First-principles data

* Mn2Fe8Hg3 (P-4m2): DFT-r2SCAN E_form 0.06 eV per atom